crystal & symmetry & system & method & remark & result & experiment \\
\hline
rhombohedral CaPS$_{3}$ & R-3 & nanosheet, number of layers: 2 & r²SCAN+D3(BJ) & - & mean electron mass 0.63 electron masses & - \\
orthorhombic AgHgSCl & Pmma & - & DFT-HSE06 & doubtful: two programs disagree under PBEsol & lattice constant a 10.02 Å & - \\
Y2Pt2Bi & P4/mbm & Hf substituting for Y, 1 in 12 & DFT-r2SCAN & doubtful & density of states within about 0.4 eV of the Fermi level 0.393 states/eV per atom & - \\
rhombohedral Nb$_{2}$Mo$_{2}$O$_{11}$ & R-3m & - & MACE-MPA-0+D3(BJ) (machine-learned potential) & - & lowest optical phonon at the zone centre (negative if imaginary) 30.25 cm⁻¹ & - \\
tetragonal SrScPd$_{2}$Al & I-4m2 & substitutional lead on the aluminum site, 1/5 substitution & DFT-HSE06 & - & substitution energy 0.39 eV & - \\
monoclinic InRhF$_{6}$ & C2/m & nanosheet, 1-layer slab & HSE06+D3 & - & mean distance to the nearest neighbour 1.988 Å; height between the outermost atoms 2.553 Å; lattice constant a 6.361 Å; lattice constant b 8.083 Å & - \\
monoclinic MgZnGaPN$_{4}$ & Pc & - & DFT-HSE06 & - & calculated band gap 3.91 eV & - \\
tetragonal TaNb$_{4}$ & I4/m & (001) facet, d$_{slab}$ = 9.8 Å & DFT-PBEsol & - & surface energy 2.64 J/m² & - \\
monoclinic Si$_{3}$GeC$_{4}$ & Cm & - & DFT-HSE06 & - & mean distance from Si to its 4 nearest neighbours 1.892 Å; mean distance from Ge to its 4 nearest neighbours 1.950 Å & - \\
rhombohedral CoNi$_{2}$CuAl$_{4}$ & R-3m & substitutional iron on the nickel site, 1/8 substitution & DFT-PBEsol & - & substitution energy 0.56 eV & - \\
rhombohedral CoAuSn$_{4}$ & R-3m & (11-20) facet, d$_{slab}$ = 13.4 Å & DFT-PBEsol & - & density of states within about 0.2 eV of the Fermi level 0.485 states/eV per atom & - \\
trigonal InAl$_{5}$N$_{6}$ & P3m1 & neutral nitrogen vacancy (site 1 of 6), 48-site supercell & DFT-PBEsol & - & mean outward shift of the defect site's first shell of neighbours -0.010 Å; largest shift of a host atom 0.060 Å & - \\
rhombohedral LaHfAs$_{2}$ & R-3m & - & PET-OMat-S (machine-learned potential) & - & lowest optical phonon at the zone centre (negative if imaginary) 96.07 cm⁻¹ & - \\
Fe5NiIr5Ga & P1 & - & PBEsol+DMFT & not the ground state & largest lasting moment of a d shell in the paramagnet 1.811 μB; largest instantaneous moment of a d shell 2.379 μB; mass enhancement of the quasiparticles 2.818 & - \\
Y2GeCl2 & R-3m & sheet, 3 layers & DFT-r2SCAN & - & electron affinity 4.03 eV & - \\
SiS2 & P21/c & Cd substituting for Si, 1 in 12 & HSE06+D3(BJ) & - & calculated widest gap near the Fermi level 2.884 eV; calculated gap between filled and empty levels 2.884 eV & - \\
orthorhombic In$_{5}$Al$_{3}$Sb$_{8}$ & Amm2 & substitutional tin on the antimony site (site 4 of 6), 1/16 substitution & DFT (LDA) & - & substitution energy 0.80 eV & - \\
tetragonal AlAs (aluminum arsenide) & P4$_{2}$/mnm & substitutional silicon on the arsenic site, 1/16 substitution & DFT-HSE06 & - & calculated widest gap near the Fermi level 1.677 eV; calculated gap between filled and empty levels 0.000 eV & undoped AlAs (zincblende, F-43m): band gap 2.13 eV (300 K) \\
orthorhombic BaScAgS$_{2}$Se & Cmcm & (110) facet, d$_{slab}$ = 11.5 Å & MS-B86bl & - & electron affinity 2.61 eV & - \\
rhombohedral CaCu$_{4}$P$_{2}$ & R-3m & substitutional oxygen on the phosphorus site, 1/8 substitution & r²SCAN+rVV10 & - & substitution energy -1.11 eV & - \\
tetragonal Sr$_{3}$Ti$_{2}$O$_{6}$ & I4/mmm & - & DFT-r2SCAN & - & lattice constant a 3.908 Å; lattice constant c 20.07 Å; density 4.924 g/cm³; mean distance to the nearest neighbour 2.114 Å; shortest distance between two atoms 1.954 Å & - \\
tetragonal YbBi$_{2}$O$_{4}$I & P4/mmm & neutral oxygen vacancy, 32-atom cell, μ$_{i}$ = μ$_{i}$(pure element) & DFT-PBEsol & - & defect formation energy 2.05 eV & - \\
monoclinic Tl$_{2}$HgBr$_{4}$ & C2/m & - & DFT-HSE06 & - & shortest distance between two atoms 2.494 Å & - \\
B11 TiAu & - & substitutional sodium on the titanium site, 25% Na doping & DFT-r2SCAN & - & lattice constant a 3.467 Å; lattice constant c 5.886 Å; mean distance from the doped site to its 14 nearest neighbours 3.064 Å; change in volume per atom 5.077 % & - \\
TiTa2 & I4/mmm & (110) surface, 11.6 Å film & TASK & - & calculated band gap 0.00 eV & - \\
tetragonal Ni$_{2}$HfGe$_{2}$ & I4/mmm & (100) facet, d$_{slab}$ = 7.6 Å & DFT-r2SCAN & - & mean distance to the nearest neighbour 2.397 Å; distance between the film's outermost nuclei 6.388 Å; shortest distance between two atoms 2.267 Å & - \\
chalcopyrite silver indium sulfide & - & substitutional rhodium on the indium site, 1/8 substitution & DFT-r2SCAN & doubtful: the moment doesn't fit the electron count, so bands are partly filled on this k-mesh & net spin moment of the cell 0.815 μB; largest spin moment on one atom 0.454 μB & - \\
Rh5Cu2 & Immm & - & r²SCAN+D3(BJ) & - & volume 13.0 Å³ per atom & - \\
Ti$_{2}$SnN & - & (11-20)-cut slab, ~8 Å thick, indexed on the ordered crystal's axes, outermost Sn replaced by Ge & DFT-PBEsol & - & work function 3.58 eV & - \\
monoclinic Zr$_{2}$Ta$_{2}$MoC$_{5}$ & Cm & substitutional boron on the carbon site (next to 6 Ta), 1/15 substitution & r²SCAN+SOC & - & density of states within about 0.4 eV of the Fermi level 0.289 states/eV per atom & - \\
Ta2Mn2NbNi & C2/m & - & DFT-PBEsol & - & density of states within about 0.4 eV of the Fermi level 1.117 states/eV per atom; energy of mixing from Ta2Nb3Ni and Ta2Mn3Ni in the R-3m structure 39.78 meV/atom & - \\
CuZrP2 & P4/nmm & - & DFT-r2SCAN & - & density of states within about 0.2 eV of the Fermi level 0.312 states/eV per atom & - \\